First-principles data

BaAuGa in P63/mmc, (11-24) surface | LDA | E_surf 0.70 J m⁻²